the aqueous oxidation of the Ge-Si bond of Ge(GeH3)(SiH3)(OH)-SiH3 (a cluster model of SiGe) by HO2⁻, 3 further explicit waters, etchant at 1 mol/L, an alternative to the lowest path found, multistep oxidation by ωB97M-V/SMD//B3LYP-D4 (remark: this method missed its lab check; ωB97M-V's barriers for Ge and SiGe are far above those from measured etch rates) → ΔG‡ at 25 °C (maximum rise in G from the reactants or any prior minimum) 36.4 kJ/mol
zinc-blende cadmium telluride (space group F4̄3m, #216), Bi-for-Cd substitution (Bi_Cd) by DD-RSH-CAM (remark: a further charge may be stable) → highest stable charge state 1 e, lower limit of the stable charge states 0.00 e
pristine (111) facet of Au, ordered monolayer of the phosphonic acid C11H25O4P (R-PO(OH)2 → RPO3H* + ½ H2, R = 11-hydroxyundecyl), molecules packed at 3.92 per nm², 2 to a cell by rev-vdW-DF2 (remark: this kind of calculation missed its lab check; such changes were mostly too negative; without the herringbone reconstruction) → work function difference (coated minus uncoated) 0.14 eV
H₂* on Rh(211) at an EtCp precoverage of 2.2 nm⁻², slab cell with a surface area of 1.78 nm² by rev-vdW-DF2 (remark: this method missed its lab check on clean surfaces; it may split as it lands; the search may have missed a lower arrangement of the layer) → adsorption energy E_ads (negative = bound) -0.11 eV